transition-state theory on r²SCAN+rVV10 gives (cyclopentadienyl)tris(dimethylamido)zirconium adsorbed on a full inhibitor layer of aniline (bound by aniline → C6H6N* + ½ H2; 2.0 per nm²) on pristine W(110) (1.48 nm² of surface per supercell) (remark: not checked against measurements; its electronic state is in doubt; with estimated vibrations) an Arrhenius activation energy of molecular desorption at 250 °C of 1.00 eV, a log10(A_des / s⁻¹) for molecular desorption at 250 °C of 19.0, a log10 of the rate constant for non-dissociative desorption in s⁻¹ at 150 °C of 7.0, a log10 of the rate constant for non-dissociative desorption in s⁻¹ at 250 °C of 9.3 and a log10 of the rate constant for non-dissociative desorption in s⁻¹ at 350 °C of 10.9. transition-state theory on optB88-vdW//r²SCAN+rVV10 gives trimethylamine adsorbed on pristine Cu(111) (0.88 nm² of surface per supercell) (remark: not checked against measurements) an Arrhenius activation energy of molecular desorption at 250 °C of 0.78 eV, a log10 of the rate constant for non-dissociative desorption in s⁻¹ at 150 °C of 7.2, a log10 of the rate constant for non-dissociative desorption in s⁻¹ at 250 °C of 9.0, a log10 of the rate constant for non-dissociative desorption in s⁻¹ at 350 °C of 10.2 and a log10 of the rate constant for non-dissociative desorption in s⁻¹ at 450 °C of 11.1. transition-state theory on r²SCAN+rVV10 predicts that TaCl5 adsorbed on methylated amorphous SiO2 (a model of SiOCH), with 2.8 Si-CH3 and 1.4 OH per nm² (1.45 nm² cell) (remark: not checked against measurements; one patch of a glass that a learned potential made; the slab may have a lower form) has an Arrhenius activation energy of molecular desorption at 250 °C of 0.87 eV, a log10(A_des / s⁻¹) for molecular desorption at 250 °C of 17.6, a log10 of the rate constant for non-dissociative desorption in s⁻¹ at 150 °C of 7.2, a log10 of the rate constant for non-dissociative desorption in s⁻¹ at 250 °C of 9.2, a log10 of the rate constant for non-dissociative desorption in s⁻¹ at 350 °C of 10.5 and a log10 of the rate constant for non-dissociative desorption in s⁻¹ at 450 °C of 11.5. transition-state theory on optB88-vdW//r²SCAN+rVV10 gives Mo(CO)6 adsorbed on a full inhibitor layer of pyridine (bound by pyridine → pyridine*; 0.9 per nm²) on amorphous Al2O3 with 7.2×10¹⁴ OH/cm² (1.11 nm² of surface per supercell) (remark: not checked against measurements; one patch of a glass that a learned potential made; the slab has a lower form; with estimated vibrations) an Arrhenius activation energy of molecular desorption at 250 °C of 0.92 eV, a log10 of the rate constant for non-dissociative desorption in s⁻¹ at 150 °C of 5.5, a log10 of the rate constant for non-dissociative desorption in s⁻¹ at 250 °C of 7.6 and a log10 of the rate constant for non-dissociative desorption in s⁻¹ at 350 °C of 9.0. transition-state theory on rev-vdW-DF2//r²SCAN+rVV10 gives (2,4-dimethylpentadienyl)(ethylcyclopentadienyl)ruthenium adsorbed on H-passivated Si(100)-2×1 with each dimer atom bonded to one H (1.18 nm² of surface per supercell) (remark: not checked against measurements; crowded by its periodic images) an Arrhenius activation energy of molecular desorption at 250 °C of 0.52 eV, a log10 of the rate constant for non-dissociative desorption in s⁻¹ at 150 °C of 11.5 and a log10 of the rate constant for non-dissociative desorption in s⁻¹ at 250 °C of 12.7. transition-state theory on rev-vdW-DF2//r²SCAN+rVV10 predicts that GeH4 adsorbed on amorphous Si3N4 with 4.3×10¹⁴ cm⁻² NH2 and 4.3×10¹⁴ cm⁻² NH (1.16 nm² of surface per supercell) (remark: not checked against measurements; one patch of a glass that a learned potential made; the slab has a lower form) has an Arrhenius activation energy of molecular desorption at 250 °C of 0.19 eV, a log10 of the rate constant for non-dissociative desorption in s⁻¹ at 150 °C of 12.3, a log10 of the rate constant for non-dissociative desorption in s⁻¹ at 250 °C of 12.7 and a log10 of the rate constant for non-dissociative desorption in s⁻¹ at 350 °C of 13.0. transition-state theory on HSE06-D3(BJ)//r²SCAN+rVV10 gives tetrakis(dimethylamido)zirconium adsorbed on amorphous HfO2 with 6.7×10¹⁴ OH/cm² (1.19 nm² of surface per supercell) (remark: not checked against measurements; one patch of a glass that a learned potential made) an Arrhenius activation energy of molecular desorption at 250 °C of 1.08 eV, a log10 of the rate constant for non-dissociative desorption in s⁻¹ at 150 °C of 7.0, a log10 of the rate constant for non-dissociative desorption in s⁻¹ at 250 °C of 9.4, a log10 of the rate constant for non-dissociative desorption in s⁻¹ at 350 °C of 11.1 and a log10 of the rate constant for non-dissociative desorption in s⁻¹ at 450 °C of 12.3. transition-state theory on optB88-vdW//r²SCAN+rVV10 predicts that (dimethylamino)trimethylsilane adsorbed on hexagonal-phase La2O3(0001) hydroxylated to 10.0 OH groups/nm² (1.20 nm² of surface per supercell) (remark: not checked against measurements; the slab has a lower form; the surface has many forms, and lower ones may exist) has an Arrhenius activation energy of molecular desorption at 250 °C of 0.77 eV, a log10 of the rate constant for non-dissociative desorption in s⁻¹ at 150 °C of 8.8, a log10 of the rate constant for non-dissociative desorption in s⁻¹ at 250 °C of 10.6, a log10 of the rate constant for non-dissociative desorption in s⁻¹ at 350 °C of 11.7 and a log10 of the rate constant for non-dissociative desorption in s⁻¹ at 450 °C of 12.6. transition-state theory on ωB97M-V//r²SCAN+rVV10 predicts that pyridine adsorbed on amorphous Ta2O5 with 4.7×10¹⁴ OH/cm² (1.27 nm² of surface per supercell) (remark: not checked against measurements; one patch of a glass that a learned potential made; the slab has a lower form) has an Arrhenius activation energy of molecular desorption at 250 °C of 1.38 eV, a log10 of the rate constant for non-dissociative desorption in s⁻¹ at 150 °C of 0.5, a log10 of the rate constant for non-dissociative desorption in s⁻¹ at 250 °C of 3.7, a log10 of the rate constant for non-dissociative desorption in s⁻¹ at 350 °C of 5.8 and a log10 of the rate constant for non-dissociative desorption in s⁻¹ at 450 °C of 7.3. transition-state theory on optB88-vdW//r²SCAN+rVV10 gives (dimethylamino)trimethylsilane adsorbed on bare TiN(100) slab (1.16 nm² of surface per supercell) (remark: not checked against measurements) an Arrhenius activation energy of molecular desorption at 250 °C of 1.05 eV, a log10 of the rate constant for non-dissociative desorption in s⁻¹ at 150 °C of 6.8, a log10 of the rate constant for non-dissociative desorption in s⁻¹ at 250 °C of 9.2, a log10 of the rate constant for non-dissociative desorption in s⁻¹ at 350 °C of 10.8 and a log10 of the rate constant for non-dissociative desorption in s⁻¹ at 450 °C of 11.9. transition-state theory on r²SCAN+rVV10 predicts that RuO4 adsorbed on a full inhibitor layer of methanethiol (bound by MeSH → CH3S* + ½ H2; 6.3 per nm²), less one molecule per cell, on bare Ru(0001) (1.57 nm² cell) (remark: not checked against measurements; the inhibitors move aside, over an unknown barrier; with estimated vibrations) has an Arrhenius activation energy of molecular desorption at 250 °C of 3.50 eV, a log10(A_des / s⁻¹) for molecular desorption at 250 °C of 17.7, a log10 of the rate constant for non-dissociative desorption in s⁻¹ at 150 °C of -23.9, a log10 of the rate constant for non-dissociative desorption in s⁻¹ at 250 °C of -15.9 and a log10 of the rate constant for non-dissociative desorption in s⁻¹ at 350 °C of -10.6. transition-state theory on r²SCAN+rVV10 gives tetrakis(dimethylamido)molybdenum adsorbed on a full inhibitor layer of acetylacetone (enol) (bound by Hacac → C5H7O2* + ½ H2; 3.3 per nm²) on bare Mo(110) (1.54 nm² cell) (remark: not checked against measurements; with estimated vibrations) an Arrhenius activation energy of molecular desorption at 250 °C of 0.62 eV, a log10(A_des / s⁻¹) for molecular desorption at 250 °C of 18.6, a log10 of the rate constant for non-dissociative desorption in s⁻¹ at 150 °C of 11.3 and a log10 of the rate constant for non-dissociative desorption in s⁻¹ at 250 °C of 12.7.